First-principles data

LAK on r2SCAN geometries predicts that an H atom (neighbours Zn at 1.66 Å (which has 3 O), Ga at 1.83 Å (4 O); nearest O at 2.40 and 2.54 Å) at an O vacancy holding one H (charge 0; as H on metal; the missing O was bonded to 2 Ga and 2 Zn; nearest metals Zn at 1.9 Å, Ga at 2.0 Å, Zn at 2.4 Å, Ga at 2.4 Å and Zn at 3.4 Å) in amorphous ternary oxide containing gallium and zinc in a mole ratio of 2 to 1 (remark: a learned potential made the glass; it may ionize in a larger cell; this form is never the stable one in HSE06) has a local s spin magnetization inside the PAW sphere of 0.015 electrons.
LAK on r2SCAN geometries gives a Zn atom (neighbours O at 1.90, 1.94, 2.01 and 2.04 Å; nearest metal In at 3.08 Å; 3.99 Å from the defect) at an O vacancy holding one H (charge 0; as H on metal; the missing O was bonded to 3 In; nearest metals In at 2.3 Å, In at 2.3 Å, In at 3.0 Å, Zn at 3.2 Å and Ga at 3.2 Å) in amorphous InGaZnO4 of low density (4.75 g/cm³) (remark: a learned potential made the glass; this form is never the stable one in HSE06) a local s spin magnetization inside the PAW sphere of 0.001 electrons, a p component of the local spin magnetization in the PAW sphere of 0.001 electrons and a net spin of d character in the atom's projector augmented-wave sphere of 0.003 electrons.
LAK on r2SCAN geometries gives a Zn atom (neighbours O at 1.85, 1.93, 1.95 and 2.00 Å; nearest metal Zn at 2.82 Å; 5.89 Å from the defect) at an O vacancy holding one H (charge 0; as H on metal; the missing O was bonded to 1 Ga and 3 Zn; nearest metals Zn at 1.5 Å, Ga at 2.0 Å, Zn at 2.5 Å, Ga at 3.1 Å and Zn at 3.1 Å) in amorphous In-Ga-Zn oxide (In:Ga:Zn = 1:3:6) (remark: a learned potential made the glass; this form is never the stable one in HSE06) a local s spin magnetization inside the PAW sphere of 0.002 electrons, a p component of the local spin magnetization in the PAW sphere of 0.003 electrons and a net spin of d character in the atom's projector augmented-wave sphere of 0.002 electrons.
HSE06 on r2SCAN geometries predicts that an H atom (neighbours Ga at 1.58 Å (which has 3 O), Zn at 1.76 Å (3 O); nearest O at 2.44 and 2.60 Å) at an O vacancy holding one H (charge 0; as H on metal; the missing O was bonded to 2 Ga and 1 Zn; nearest metals Ga at 1.8 Å, Ga at 1.8 Å, Zn at 1.9 Å, Zn at 3.3 Å and Zn at 3.4 Å) in amorphous ternary oxide containing gallium and zinc in a mole ratio of 1 to 5 (remark: a learned potential made the glass; it may ionize in a larger cell; this form is never the stable one in HSE06) has a local s spin magnetization inside the PAW sphere of 0.025 electrons.
DFT (r2SCAN) predicts that an O atom (neighbours Ga at 1.87 Å (which has 4 O), Ga at 1.90 Å (5 O), In at 2.16 Å (3 O); 2.65 Å from the defect) at an O vacancy with one H 2.3 Å away (charge 0; as H on metal; the missing O was bonded to 2 In and 1 Ga; the metals nearest to the vacant site are Ga at 1.7 Å, In at 1.8 Å, In at 2.5 Å, Ga at 2.9 Å and Zn at 3.1 Å) in amorphous phase of In-Ga-Zn-O with 2:3:1 cation stoichiometry (remark: a learned potential made the glass; this form is never the stable one in HSE06) has a local s spin magnetization inside the PAW sphere of 0.007 electrons and a p component of the local spin magnetization in the PAW sphere of 0.034 electrons.